First-principles data

MnCo3Al2 (P-3m1), +3% axial strain in the [0001] direction by DFT (LDA) => density of states within about 0.4 eV of the Fermi level 0.702 states/eV per atom, spin polarisation near the Fermi level 51.00 %, largest spin moment on one atom 2.583 μB
Hf10Al6N (P-31m) by DFT-r2SCAN => density of states within about 0.4 eV of the Fermi level 0.684 states/eV per atom
NbWCr4 (Pmma) by DFT-PBEsol => density of states within about 0.4 eV of the Fermi level 1.242 states/eV per atom
WCrSi4C6 (P3m1), under biaxial strain of +2.4% in the (0001) plane, other dimensions fixed by DFT-HSE06 => density of states within about 0.4 eV of the Fermi level 0.130 states/eV per atom, spin polarisation near the Fermi level 18.94 %, largest spin moment on one atom 2.430 μB